Calculated properties

At the HSE06 level, the vacancy–Nb complex (V(O)–Nb(Zr)) in monoclinic zirconia (charge -2, spin 1/2, on the O site with 4 Zr at a mean 2.21 Å, about C1 symmetry, nucleus: Zr with 7 O at 2.05 to 2.28 Å, 3.47 Å from the atom with the most spin) (remark: hardly checked against measurements for such a metal; the isotropic part is numerically unsure by about 3 MHz; the isotropic part lacks core polarization) shows an isotropic component of the ⁹¹Zr hyperfine tensor of -8.67 MHz.

According to r2SCAN on HSE06 geometries, the Y–Ti complex (Y(Hf)–Ti(Hf)) in HZO (HfZrO4) in Pc, No. 7 (polar orthorhombic phase, Hf and Zr in alternate (001) planes, charge 0, spin 1/2, about C1 symmetry, nucleus: Zr with 7 O at 2.03 to 2.25 Å, 3.18 Å from the atom with the most spin) (remark: hardly checked against measurements for such a metal; a lower, rearranged state exists; the isotropic part is numerically unsure by about 3 MHz; the isotropic part lacks core polarization; in a test radical the isotropic part was over 25% off the all-electron value) has an isotropic component of the ⁹¹Zr hyperfine tensor of 2.48 MHz.

According to DD-PBE0 on HSE06 geometries, N on O's site next to a vacancy of O in ZrSiO4 in I41/amd (charge 0, spin 1/2, about Cs symmetry, nucleus: Zr with 6 O at 2.07 to 2.27 Å and 1 N at 2.12 Å, 3.06 Å from the atom with the most spin) (remark: this charge is never the stable one; the isotropic part is numerically unsure by about 3 MHz; the isotropic part lacks core polarization) has an isotropic component of the ⁹¹Zr hyperfine tensor of 13.4 MHz.

At the PBEsol on HSE06 geometries level, the Zr–Ti complex (Zr(Hf)–Ti(Hf)) in monoclinic hafnium oxide (charge -1, spin 1/2, about C1 symmetry, nucleus: Zr with 7 O at 2.03 to 2.29 Å, part of the defect, 3.85 Å from the atom with the most spin) (remark: hardly checked against measurements for such a metal; the isotropic part is numerically unsure by about 3 MHz; the isotropic part lacks core polarization) shows an isotropic component of the ⁹¹Zr hyperfine tensor of 0.42 MHz.